Q: What does HSE12s+SOC give for tetragonal Zr2NiAs4 (P-4m2)?
A: The computed electronic band gap is 0.0 eV.